We ran evGW0@r²SCAN on Zn4As2IBr (I-4) (ε_biax = -1.6% in the (100) plane) and found that its calculated bandgap energy is 2.50 eV. We ran HISS on intermetallic IrIn6 (P4/mmm) (ε_biax = -3% in the (110) plane) and found that its calculated bandgap energy is 0.00 eV. We ran HSE06 hybrid DFT on HfTiCN (P-6m2) and found that its calculated bandgap energy is 0.00 eV. When gallium aluminum nitride (Ga2Al3N5) (I4/mmm) (shear strain of +1.2% between the [110] and [001] directions) is calculated with PET-MAD-S 1.6 (machine-learned potential), the strain energy E_s is 1.062 meV atom⁻¹ and the shear stress τ is 3.221 GPa. When HgAlSCl (P3m1) is calculated with vdW-DF3-opt2 (remark: without LO-TO splitting), the highest-frequency Γ mode without LO–TO splitting is 577 cm^-1. When Li4Mg2Cd2Bi3Sb (Fmm2) is calculated with r2SCAN meta-GGA, the average volume per atom is 25.9 Å3/atom. When KAgZn3SO3 (Cm) is calculated with SOGGA, the effective mass of electrons is 0.21 m₀. We ran HSE06 hybrid DFT on B5N2Sb2As (Cm) and found that its ΔH_f is 0.38 eV/atom.